Calculated properties

- La3IrNi2Sn3 (P-62m), (10-10) surface, 6.4 Å film: r²SCAN WF 2.56 eV
- FePt5 (P-62m), (10-10) surface, 16.5 Å film: HSE06 WF 5.23 eV
- CaZnGa3, (100) film, about 8 Å thick, with Sr for the outermost Ca: HSE06 WF 3.78 eV
- Pt6Ge3Si (Amm2), (010) surface, 7.0 Å film: r²SCAN WF 4.93 eV
- Ta5Ru (C2/m), (100) surface, 9.7 Å film: r²SCAN WF 4.01 eV
- SrLaCu2As2 (P-3m1), (11-20) surface, 4.2 Å film: GGA-PBEsol WF 3.09 eV
- MnCu3Al4 (P4/mmm), (110) facet, film thickness 10.3 Å: GGA-PBEsol WF 4.57 eV
- eta-AuSn4 (Ccce), (010) facet, film thickness 17.6 Å: HSE06 WF 4.09 eV
- CoMoAs2 (P63/mmc), (10-10) surface, 5.9 Å film: r²SCAN WF 4.75 eV
- Mo8Ru (I4/mmm), (110) facet, film thickness 6.6 Å: HSE06 WF 4.81 eV
- CeNi2P2 (I4/mmm), (100) facet, film thickness 5.8 Å: r²SCAN (remark: doubtful: the cells may be in different spin or electronic states, so their differences needn't come from the stated change) WF 3.68 eV
- Sc3O (R-3c), (10-10) facet, film thickness 6.4 Å: SG4 WF 2.98 eV
- PuNiC2 (Amm2), (010) facet, film thickness 9.0 Å: rVV10 WF 4.01 eV
- CsUAuSe3 (Cmcm), (110) facet, film thickness 12.0 Å: LDA WF 4.04 eV
- HfTiN2 (R-3m), (11-20) facet, film thickness 6.2 Å: r2SCAN+SOC WF 3.18 eV
- SnHgS2 (P-3m1), (10-10) surface, 12.6 Å film: GGA-PBEsol (remark: doubtful) WF 5.22 eV
- PdNi2Zn3 (P4/mmm), (110) facet, film thickness 7.8 Å: rev-vdW-DF2 WF 4.76 eV
- HfGe2 (Cmcm), (100) surface, 7.6 Å film: GGA-PBEsol WF 4.58 eV
- Au3Sn2 (Fdd2), (010) facet, film thickness 7.0 Å: GGA-PBEsol WF 4.51 eV
- TaVGe (Pnma), (010) facet, film thickness 3.4 Å: HISS WF 4.06 eV
- Mg6Si2N (Fm-3m), (111) facet, film thickness 19.5 Å: r2SCAN+rVV10 WF 4.02 eV
- MgSc2Ir (P4/mmm), (110) facet, film thickness 17.6 Å: HSE03 WF 3.52 eV
- aluminium diboride, (10-11) surface slab, thickness ≈ 10 Å: sX-LDA WF 4.43 eV
- ZrCoGe (P4/nmm), (100) surface, 7.6 Å film: MS0 WF 3.83 eV
- Ag4Cu (I4/m), (110) facet, film thickness 13.4 Å: HSE06 WF 4.01 eV
- SrSn2Ge2 (P-3m1), (11-20) surface, 9.6 Å film: MS0 WF 3.78 eV
- Sc4CoNi3 (P4/mmm), (110) facet, film thickness 4.4 Å: HSE06 (remark: doubtful) WF 3.30 eV
- Fe2Ir3 (R-3m), (10-11) surface, 9.2 Å film: r²SCAN WF 4.92 eV
- TaAl6 (I4/mmm), (101) facet, film thickness 8.4 Å: LDA WF 4.14 eV
- Ba3Ti2O6 (I4/mmm), (101) facet, film thickness 11.7 Å: optPBE-vdW WF 2.38 eV
- Ti2WB2 (P4/mbm), (100) facet, film thickness 9.0 Å: HSE06 WF 3.87 eV
- Ta3Nb2Fe (Cmmm), (100) facet, film thickness 9.0 Å: HSE06 (remark: doubtful) WF 4.62 eV